compound & system & theory & remark & quadrupole coupling constant C_Q of ¹¹⁵In [MHz] \\
\hline
InGaZnO$_4$ with an amorphous structure & In atom (bonded to 6 O at 2.04 to 2.44 Å), defect-free, quenched sample 7 & HSE06 on r2SCAN geometries & such values missed their lab check, which had only other elements; a learned potential made the glass & 212 \\